First-principles data

Q: What does revPBE give for Bi2O2Se in I4/mmm (+3% shear strain between [100] and [001])?
A: The calculated energy gap is 0.5 eV.

Q: What does HSEsol give for an isolated sheet of ordered PbSe0.5S0.5?
A: The calculated energy gap is 1.8 eV.

Experimentally, KTa0.5Nb0.5O3 (alloy) has a band gap of 3.6 eV.
Q: What does DFT-PBEsol give for K2TaNbO6 in P4/mmm?
A: The calculated energy gap is 1.8 eV.

Q: What does LDA (VWN) give for Mn3B in Cmcm (on the lattice of Re3B)?
A: The calculated energy gap is 0.0 eV.

Q: What does SCAN give for Ge7Pb3 in R3m (on the lattice of Sn3Ge7)?
A: The calculated energy gap is 0.0 eV.

In experiments on unstrained BaO3Ti (Pm-3m), the band gap is 3.41 eV (thermal gap from high-temperature equilibrium conductivity (above 600 C), conductivity minimum vs PO2).
Q: What does DFT-r2SCAN give for cubic BaO3Ti (+3% biaxial strain in the (110) plane)?
A: The calculated energy gap is 2.0 eV.

Task: estimate the PBE0 result for YScAl2N4 in Pmm2 (-0.75% biaxial strain in the (100) plane).
Answer: calculated energy gap 2.6 eV

Q: What does MS2 give for ordered ReS1.5Se0.5 in P3m1?
A: The calculated energy gap is 0.0 eV.

Q: What does DFT (LDA) give for zircon GeO4Th (-3% uniaxial strain along [100], other dimensions held)?
A: The calculated energy gap is 3.9 eV.

Q: What does rSCAN give for CsCuCl2 in Cmcm?
A: The calculated energy gap is 2.3 eV.

Task: estimate the DFT-HSE06 result for an isolated sheet of SSeSn.
Answer: calculated energy gap 1.7 eV

Q: What does DFT-r2SCAN give for AlW in Cmme?
A: The calculated energy gap is 0.0 eV.